Simulation summary

ScCrB4 (space group Cmmm); LDA (remark: doubtful: it includes the strain energy of another functional's geometry); heat of formation: -0.74 eV per atom
BaLi2Ga (space group #166); r2SCAN; heat of formation: -0.22 eV per atom
Mg3Pt4Ga (space group #123); MACE-MPA-0 (machine-learned potential); heat of formation: -0.81 eV per atom
Ni2AgAl3 (space group #156); PBEsol; heat of formation: -0.20 eV per atom
CoNi3 (space group #129); PBEsol; heat of formation: 0.00 eV per atom
ordered In0.4Al0.6P (space group #160); PET-OMat-S (machine-learned potential); heat of formation: -0.44 eV per atom
CoAgCu2 (space group #10); MACE-MPA-0 (machine-learned potential); heat of formation: 0.27 eV per atom
TiSnPtTe6 (space group #146); MACE-MPA-0 (machine-learned potential) (remark: doubtful: it includes the strain energy of another functional's geometry); heat of formation: -0.37 eV per atom
Ge2CdBi2 (space group #139); LDA; heat of formation: 0.20 eV per atom
Ag2NiSiTe4 (space group #121); r2SCAN; heat of formation: -0.06 eV per atom
Ta2Co2AlBi (space group I-42d); PBEsol; heat of formation: -0.20 eV per atom
LaPtPdAl2 (space group #129); PBEsol; heat of formation: -1.00 eV per atom
Ni2CuAuSe8 (space group #12); r2SCAN+rVV10; heat of formation: -0.19 eV per atom
Heusler MnRh2Si; SevenNet-0 (machine-learned potential); heat of formation: -0.58 eV per atom
ordered Hf0.75Zr0.25Sb0.5As0.5 (space group #187); optPBE-vdW (remark: doubtful: it includes the strain energy of another functional's geometry); heat of formation: -0.81 eV per atom
Sc3SbTe2 (space group #15); PET-OMat-S (machine-learned potential); heat of formation: -1.07 eV per atom